Simulation summary

Formula & Symmetry & Theory & Remark & Total magnetic moment per area of an isolated single layer [μB per nm²] \\
\hline
DyBr$_{2}$Cl & C2/m & r²SCAN+rVV10 & 4f moments left out & 0 \\